Calculated properties

- β-AlGaO$_{3}$: GGA-PBEsol shortest O–neighbor distance in the first coordination shell 1.765 Å, longest center-to-vertex distance in the O coordination polyhedron 2.067 Å
- ClHOZr [No. 25], biaxially strained by +0.8% in the (001) plane: GGA-PBE (remark: doubtful) shortest O–neighbor distance in the first coordination shell 0.990 Å, longest center-to-vertex distance in the O coordination polyhedron 0.990 Å